CaLaPTe (R3m), (11-20) face, d_slab = 6.5 Å
functional: LDA
conduction band minimum below the vacuum level: 3.42 eV

LaScP2 (lanthanum scandium phosphide) (R-3m), (10-10) face, d_slab = 11.5 Å
functional: PBEsol
calculated electronic band gap: 0.00 eV

Ba-Pt-Ag compound Ba4PtAg2 (C2/m)
functional: r2SCAN
V/N: 40.0 Å³ per atom

LaYAuSi3 (lanthanum yttrium gold silicide) (Fmmm), Cu_Au, 1/4 substitution
functional: HISS
D(E) averaged from about 0.4 eV below to about 0.4 eV above EF: 0.264 states/eV per atom

Ti6AuAs2 (P-62m), (10-10) surface, 6.1 Å film
functional: PBEsol
calculated electronic band gap: 0.00 eV

Sr3Au2Ga4 (C2/m), (001) surface, 16.9 Å film
functional: PET-OMat-S (machine-learned potential)
E_surf: 0.36 J/m²

Yb-Sn compound Yb2Sn (P6_3/mmc)
functional: PBEsol
D(E) averaged from about 0.4 eV below to about 0.4 eV above EF: 0.187 states/eV per atom

wolframite-type InNbO4, Lu_Nb, x_Lu = 12.5%
functional: PBEsol
total magnetization of the cell: 2 μ_B
maximum local spin moment: 0.315 μ_B

Zr2RuGe2 (zirconium ruthenium germanide) (P4/mbm), (100) face, d_slab = 9.7 Å
functional: r2SCAN
E_surf: 2.01 J/m²

Bi2S3O12 (C2/c), As substituting for O (site 1 of 6), 1 in 24
functional: r2SCAN
total magnetization of the cell: 1 μ_B
maximum local spin moment: 0.415 μ_B

Sr2SnO4 (Cmce), Rh substituting for Sn, 1 in 4
functional: LDA
calculated ε(lowest unoccupied) − ε(highest occupied): 0.000 eV

Zr-Pd-Ag compound ZrPdAg (P4/nmm), W_Zr, 1/8 substitution
functional: LDA
D(E) averaged from about 0.4 eV below to about 0.4 eV above EF: 0.510 states/eV per atom

Mg2HgZnSe4 (magnesium mercury zinc selenide) (I-42m)
functional: PBEsol
remark: doubtful
static dielectric constant ε0: 10.7

Zn4SeTe3 (P-43m), P_Se, 1/4 substitution
functional: r2SCAN
unit-cell edge length a: 5.982 angstrom
⟨d⟩ from the doped site to its 4 NNs: 2.324 angstrom
volumetric strain based on volume per atom: -1.107 %

NaCuAgPS4 (I-4)
functional: PBEsol
V/N: 19.9 Å³ per atom

InGa5Sb6 (P1), Pb substituting for In, 1 in 4
functional: HSE06
calculated largest energy gap near the Fermi level: 0.354 eV
calculated ε(lowest unoccupied) − ε(highest occupied): 0.000 eV